Simulation summary

r²SCAN+rVV10 run on amorphous HfO₂ film surface carrying 6.7 fluorine atoms per nm², ligand transfer F* + HI → I* + HF, which hands I to a top Hf atom (originally bonded to 5 F and 1 O), 1.19 nm² surface cell (remark: one patch of a glass that a learned potential made; the surface is metastable, as it has a lower form) finished: product-state length of the new I-Hf bond = 3.51 Å